{"compound": "Ga2AlAs2Sb", "space_group": "Cm, monoclinic", "system": "(0 1 0) slab, 4.2 Å thick film", "method": "GGA-PBE", "average nearest-neighbor distance [Å]": 2.473, "z_max − z_min of the slab's atomic positions [Å]": 3.004, "separation of the closest pair of atoms [Å]": 2.424}